Q: What does rev-vdW-DF2//r2SCAN+rVV10 give for the reaction In(CH3)3(g) → In(CH3)2* + CH3* (dissociative adsorption; In(CH3)2 goes to the P atom and CH3 to the Ga atom) at the two atoms of one dimer (bare Ga and bare P) on clean mixed-dimer GaP(001)-(2×4) surface (2.36 nm² surface cell) (remark: not checked against measurements)?
A: The energy change on going from the separated reactants to the product is -1.41 eV.

Task: estimate the r2SCAN + defect scattering theory result for carbon incorporated on the silicon sublattice in LuSi (Cmcm, no. 63) (remark: not checked against measurements; another form has nearly the same energy).
Answer: average residual resistivity per at.% over crystal directions, dilute limit 21.1 μΩ cm per at.%, specific residual resistivity along the a axis (dilute limit) 33.6 μΩ cm per at.%, Δρ$_{0}$,b/c in the dilute limit 23.2 μΩ cm per at.% and c-axis residual resistivity per atomic percent in the dilute limit 6.54 μΩ cm per at.%

Q: What does r2SCAN+rVV10 on rescaled r2SCAN geometries give for O trapped at a vacancy of C in Ti$_{2}$AlC (P6$_{3}$/mmc, no. 194) (O coordinated by 6 Ti, vacancy formation energy included, O referenced to O$_{2}$ gas and removed C to elemental C) (remark: not checked against measurements)?
A: The energy of solution ΔE$_{sol}$ (ZPE not included) is -3.78 eV and the zero-point-corrected dissolution energy (zero-point term from r²SCAN) is -3.75 eV.

Q: What does LAK give for oxygen interstitial in an amorphous HfO$_{2}$ capacitor stack with Pt(111) electrodes (9.3 Å from the electrode's outer plane at interface 2, in the amorphous HfO$_{2}$, 9.9×10¹³ per cm²) (remark: one site in one model; the defect moves or rebonds away from this site; includes another atom's leaving its site; run without spin)?
A: The change in the electrode's Bader electron count caused by the defect is -0.92 and the Bader charge on O is -1.38 e.

Task: estimate the rev-vdW-DF2 result for an ordered monolayer of the carboxylic acid C13H10O2 (R-COOH → RCOO* + H*, R = biphenyl-4-yl, H* on a surface anion) on bare monoclinic HfO2(-111) (4.58 molecules per nm², 2 per cell) (remark: this kind of calculation missed its lab check; such changes were mostly too negative).
Answer: work function change upon coating (vacuum level shift, no band bending) -2.14 eV

Task: estimate the PBE0-D3(BJ) result for gaseous Cu(OEt).
Answer: μ 3.31 D, energy of the highest occupied molecular orbital -6.33 eV, computed frontier orbital energy gap 3.77 eV, zero-point vibrational energy (ZPVE) 181.3 kJ mol⁻¹, S⦵(298 K) 320 J/(mol K) and harmonic wavenumber of the most intense infrared absorption 2959 cm^-1

Task: estimate the RPBE on rescaled rev-vdW-DF2 geometries result for O in place of one Co atom in the top plane of the Co/Si-terminated CoSi2(110) surface (O relaxes off the site) (remark: the same calculation in rev-vdW-DF2 missed its lab check on pure metals).
Answer: substitutional defect formation energy E$_{f}$ (μ_O from gas-phase H$_{2}$O minus H$_{2}$, μ_Co from the ferromagnetic elemental solid) 0.57 eV and solute segregation energy (zero at the corresponding site 3.8 Å deep, negative where this site is more stable) -1.68 eV

Q: What does ωB97M(2)//PBE0-D3(BJ) give for the gas-phase reaction NbF4(OH) → NbF4 + OH (remark: not checked against measurements)?
A: The reaction enthalpy for bond cleavage at 298 K is 422.5 kJ mol⁻¹.

Task: estimate the DFT-r2SCAN result for an O atom (bonded to 2 In and 2 Ga; 3.72 Å from the defect) at an O vacancy holding two H (charge +2; as one H on metal and a hydroxyl; the missing O was bonded to 3 In; nearest metals In at 1.8 Å, In at 2.5 Å, In at 2.7 Å, Zn at 3.3 Å and In at 3.5 Å) in a-InGaZnO (In:Ga:Zn = 3:1:1) (remark: not checked against measurements; a learned potential made the glass; without the cell's charged background, about 0.2 eV higher per unit of positive charge; with the core hole its sign may differ).
Answer: O 1s binding energy shift in the initial-state approximation, relative to the O mean in the pristine film 0.31 eV and initial-state contribution to the O 1s binding energy shift, referenced to the same atom with no defect present 0.11 eV

Task: estimate the HSE06-D3(BJ)//r2SCAN+rVV10 result for the reaction O-H* + Hf(NMe2)4 → O-Hf(NMe2)3* + HNMe2 (Hf(NMe2)4 = tetrakis(dimethylamido)hafnium) at a full inhibitor layer of trimethoxy(propyl)silane (bound by Si(nPr)(OMe)3 + H* → SiC5H13O2* + CH4O; 2.8 per nm²) on amorphous SiO2 with 4.1 OH per nm² (1.45 nm² cell) (remark: not checked against measurements; one patch of a glass that a learned potential made; the slab has a lower form).
Answer: ΔE$_{r}$ for non-interacting reactants going to non-interacting products 0.60 eV

Q: What does B3LYP-D4/C-PCM give for the first transition state in the aqueous cleavage of the Hf-O bond of Hf(OH)3-OHf(OH)3 (a cluster model of HfO2) by H2O2 (keeping its O-O bond) (3 further explicit waters, etchant at 1 mol/L, a path on which the metal first binds the new group; at this point: Hf-O forms)?
A: The d(Hf–O) for the bond to the leaving group is 2.115 Å, the absolute value of the imaginary frequency is 52 cm^-1, the forming Hf–O bond distance is 3.313 Å and the bond angle between the attacking and departing groups is 77 °.

Task: estimate the PBEsol ΔSCF on r2SCAN+rVV10 geometries result for a surface Ru atom (bonded to 9 Ru, and to O and C of the adsorbate; level with the adsorbate-free surface's top heavy atom) beside reacted tricarbonyl(2,3-dimethylbutadiene)ruthenium (split into C8H10O2Ru (on Ru) and CO (on Ru)) on bare Ru(0001) (coverage 0.99 per nm²) (remark: its lab check passed, but had no case like this; other products may be lower).
Answer: binding energy of the Ru 3d5/2 photoemission line (zero at the Fermi level, calibrated using one measured line) 279.89 eV and ΔBE(Ru 3d5/2) vs. the substrate peak -0.11 eV

Q: What does RPBE on rescaled r2SCAN geometries give for interstitial O in Ta (Im-3m) (most stable site, O next to 6 Ta, O taken from O2 gas) (remark: the same calculation in r2SCAN missed its lab check on heats of solution)?
A: The energy of solution ΔE$_{sol}$ (ZPE not included) is -3.27 eV and the zero-point-corrected dissolution energy (zero-point term from r²SCAN) is -3.24 eV.

Q: What does r2SCAN-D4//ωB97X-D3(BJ) give for gaseous IrCl2⁻ (triplet, anion of: iridium dichloride) (remark: the singlet is spin-contaminated, so the true gap is probably about twice this)?
A: The singlet–triplet electronic energy gap (E$_{S}$ − E$_{T}$) is 0.42 eV.

Q: What does r2SCAN+rVV10 give for the etch step *CoCl2 + *Cl → CoCl3(g) (the Co is an adatom, and takes Cl from the terrace) on Co(0001) bearing 1.2 terrace Cl per nm² (0.84 nm² surface cell) (remark: not checked against measurements; the open-shell product is less sure)?
A: The ΔE$_{r}$ for forming the separated products is 4.48 eV and the desorption energy of the gaseous reaction product is 4.42 eV.

Q: What does r2SCAN+rVV10 give for the reaction Si-H + H2O → Si-OH + H2 of one molecule with one Si-H bond in hydrogenated amorphous silicon carbonitride (a-SiCN:H, 39 at.% H, Si$_{36}$N$_{22}$C$_{28}$H$_{54}$ cell) (at one 1.49 Å bond picked as typical, with the attacked Si bonded to 1 H and 3 C, and the leaving H to 1 Si, at the transition state) (remark: the glass is a bond-switching model)?
A: The imaginary frequency (rest of the glass fixed) is 874 cm^-1, the r(Si_attacked–H_leaving) is 1.76 Å, the Si–O distance (attacked atom to the molecule's O) is 1.95 Å, the distance between the attacking molecule's oxygen and the transferring hydrogen is 1.10 Å and the separation between the leaving and transferred hydrogen atoms is 1.17 Å.